CaPdBi [No. 62], (100) slab, 3.7 Å thick; r2SCAN meta-GGA; average nearest-neighbour interatomic distance: 2.705 Å; film thickness measured between the outermost atomic centers: 2.896 Å; minimum interatomic distance: 2.687 Å
PtPdNi2 [No. 166], (11-20) slab, 5.3 Å thick; r2SCAN meta-GGA; average nearest-neighbour interatomic distance: 2.471 Å; film thickness measured between the outermost atomic centers: 4.160 Å; minimum interatomic distance: 2.352 Å
VSnS4 [C2/m], sheet, 1 layer; rVV10; average nearest-neighbour interatomic distance: 2.410 Å; separation of the outermost nuclei along the surface normal: 2.897 Å; cell length a: 3.514 Å; b: 6.362 Å
Ga2SeS [No. 10], two-dimensional structure, 2L; r2SCAN+D3(BJ); average nearest-neighbour interatomic distance: 2.364 Å; separation of the outermost nuclei along the surface normal: 12.74 Å; mean spacing of neighbouring layers: 7.912 Å
La4SnSe3 [No. 139], (100) slab, 9.2 Å thick; r2SCAN meta-GGA; average nearest-neighbour interatomic distance: 3.038 Å; film thickness measured between the outermost atomic centers: 6.597 Å; minimum interatomic distance: 2.929 Å
Y2Ge3N4O3, (100) film, about 8 Å thick (on the ordered crystal's own axes), with As for the outermost N; DFT (PBEsol); average nearest-neighbour interatomic distance: 1.946 Å; separation of the outermost nuclei along the surface normal: 8.283 Å; nearest-neighbour distance from a substitution site to the rest of the slab: 2.548 Å
VPd2NiGe2 [No. 11], (100) slab, 12.4 Å thick; r2SCAN meta-GGA; average nearest-neighbour interatomic distance: 2.485 Å; film thickness measured between the outermost atomic centers: 10.31 Å; minimum interatomic distance: 2.371 Å
Pd3AgZn [No. 12], (001) slab, 7.0 Å thick; r2SCAN meta-GGA; average nearest-neighbour interatomic distance: 2.607 Å; film thickness measured between the outermost atomic centers: 6.261 Å; minimum interatomic distance: 2.549 Å
BaInTaO5 [No. 15], (010) slab, 9.7 Å thick; HSE06 hybrid DFT; average nearest-neighbour interatomic distance: 1.981 Å; film thickness measured between the outermost atomic centers: 8.619 Å; minimum interatomic distance: 1.803 Å
Sr3Cu2O5 [Immm], (010) surface, 5.9 Å film; r2SCAN meta-GGA; average nearest-neighbour interatomic distance: 2.089 Å; film thickness measured between the outermost atomic centers: 4.216 Å; minimum interatomic distance: 1.869 Å
Ti2Pd2Ag [P4/mbm], (100) surface, 11.1 Å film; r2SCAN meta-GGA; average nearest-neighbour interatomic distance: 2.644 Å; film thickness measured between the outermost atomic centers: 9.466 Å; minimum interatomic distance: 2.541 Å
NaSrAs [No. 216], (110) slab, 7.6 Å thick; HSE06 hybrid DFT; average nearest-neighbour interatomic distance: 3.050 Å; film thickness measured between the outermost atomic centers: 5.075 Å; minimum interatomic distance: 3.035 Å
Sc5IrNi4 [P4/mmm], (110) surface, 6.6 Å film; r2SCAN meta-GGA; average nearest-neighbour interatomic distance: 2.639 Å; film thickness measured between the outermost atomic centers: 4.652 Å; minimum interatomic distance: 2.528 Å
PdAu2Cu2Zn2, (001) surface slab, ca. 12 Å thick, in the ordered crystal's own setting, outermost Au sites occupied by Cd; DFT (PBEsol); average nearest-neighbour interatomic distance: 2.629 Å; separation of the outermost nuclei along the surface normal: 11.73 Å; nearest-neighbour distance from a substitution site to the rest of the slab: 2.757 Å
ScNiSn [No. 62], (100) slab, 13.2 Å thick; r2SCAN meta-GGA; average nearest-neighbour interatomic distance: 2.595 Å; film thickness measured between the outermost atomic centers: 13.26 Å; minimum interatomic distance: 2.487 Å
RhSn4 [No. 142], (110) slab, 4.4 Å thick; r2SCAN meta-GGA; average nearest-neighbour interatomic distance: 2.639 Å; film thickness measured between the outermost atomic centers: 3.720 Å; minimum interatomic distance: 2.603 Å
MnFe5Ni6 [C2/m], (100) surface, 18.2 Å film; DFT (PBEsol); average nearest-neighbour interatomic distance: 2.447 Å; film thickness measured between the outermost atomic centers: 16.27 Å; minimum interatomic distance: 2.432 Å
AuIn8Bi2 [No. 12], (100) slab, 8.5 Å thick; DFT (PBEsol); average nearest-neighbour interatomic distance: 2.953 Å; film thickness measured between the outermost atomic centers: 6.498 Å; minimum interatomic distance: 2.866 Å
HfZrSn2S8, (100) surface slab, ≈12 Å thick, S → Se substitution at the outermost S sites; DFT (PBEsol); average nearest-neighbour interatomic distance: 2.462 Å; separation of the outermost nuclei along the surface normal: 11.94 Å; nearest-neighbour distance from a substitution site to the rest of the slab: 2.503 Å
CoTi2S4 [C2/m], (100) surface, 16.4 Å film; DFT (PBEsol); average nearest-neighbour interatomic distance: 2.273 Å; film thickness measured between the outermost atomic centers: 15.59 Å; minimum interatomic distance: 2.204 Å
Pd4Au5 [Immm], (001) surface, 11.9 Å film; r2SCAN meta-GGA; average nearest-neighbour interatomic distance: 2.806 Å; film thickness measured between the outermost atomic centers: 10.11 Å; minimum interatomic distance: 2.793 Å
Y4PtIn3, (110) surface slab, ca. 10 Å thick, in the ordered crystal's own setting, outermost Y sites occupied by Lu; DFT (PBEsol); average nearest-neighbour interatomic distance: 3.033 Å; separation of the outermost nuclei along the surface normal: 7.516 Å; nearest-neighbour distance from a substitution site to the rest of the slab: 2.810 Å
YScAgCu, (110) film, about 10 Å thick, with Lu for the outermost Y; DFT (PBEsol); average nearest-neighbour interatomic distance: 2.733 Å; separation of the outermost nuclei along the surface normal: 7.620 Å; nearest-neighbour distance from a substitution site to the rest of the slab: 2.718 Å
ThCr2Si2-type TbFe2Ge2 [I4/mmm], (100) surface, 7.9 Å film; DFT (PBEsol); average nearest-neighbour interatomic distance: 2.424 Å; film thickness measured between the outermost atomic centers: 6.594 Å; minimum interatomic distance: 2.311 Å